Simulation summary

ferroelectric orthorhombic HfO2, In at the Hf position, charge -2, spin 1/2, about C1 symmetry, nucleus: O with 2 Hf at 1.97 to 2.06 Å and 1 In at 2.29 Å, 2.29 Å from the atom with the most spin / r2SCAN on HSE06 geometries (remark: this charge is never the stable one; the electron may be partly the host's own; in a test radical the isotropic part was over 25% off the all-electron value) / isotropic ¹⁷O HFCC: -53.8 MHz / uniaxial hyperfine constant b of the oxygen-17 nucleus (A∥ = a + 2b): -5.04 MHz
sapphire (Al2O3), Rh at the Al position, charge +2, spin 1, about C1 symmetry, nucleus: O with 3 Al at 1.88 to 2.03 Å and 1 Rh at 1.94 Å, 1.94 Å from the atom with the most spin / HSE06 / isotropic ¹⁷O HFCC: -4.08 MHz / uniaxial hyperfine constant b of the oxygen-17 nucleus (A∥ = a + 2b): -7.36 MHz / net spin within the atom's Voronoi cell: 0.072 electrons / integrated s spin density inside the atomic PAW sphere: 0.001 electrons / p-orbital spin population in the atom's PAW sphere: 0.059 electrons
ZnO, Cu at the Zn position adjacent to S at the O position, charge +1, spin 1, about Cs symmetry, nucleus: O with 1 Cu at 1.90 Å and 3 Zn at 2.02 to 2.03 Å, 1.9 Å from the atom with the most spin / HSE06 / isotropic ¹⁷O HFCC: -26.7 MHz / uniaxial hyperfine constant b of the oxygen-17 nucleus (A∥ = a + 2b): -19.1 MHz / ¹⁷O quadrupole coupling constant: -4.56 MHz / electric field gradient asymmetry parameter: 0.12 / net spin within the atom's Voronoi cell: 0.245 electrons / integrated s spin density inside the atomic PAW sphere: 0.008 electrons
monoclinic ZrO2 (P2_1/c), Rh at the Zr position, charge +1, spin 1, about C1 symmetry, nucleus: O with 1 Rh at 2.08 Å and 3 Zr at 2.18 to 2.32 Å, 2.08 Å from the atom with the most spin / HSE06 / isotropic ¹⁷O HFCC: -2.35 MHz / uniaxial hyperfine constant b of the oxygen-17 nucleus (A∥ = a + 2b): -2.56 MHz / ¹⁷O quadrupole coupling constant: -4.53 MHz / electric field gradient asymmetry parameter: 0.24 / net spin within the atom's Voronoi cell: 0.016 electrons / integrated s spin density inside the atomic PAW sphere: 0.001 electrons